Compound  Symmetry  System  Functional  D(E) averaged from about 0.4 eV below to about 0.4 eV above E_F [states/eV per atom]
Sc10Ga3Bi3  P-62m  neutral Bi interstitial, 32-atom cell  r2SCAN+SOC  0.768
MgCuP  P63/mmc  Au substituting for Mg, 1 in 24  OFR2  0.104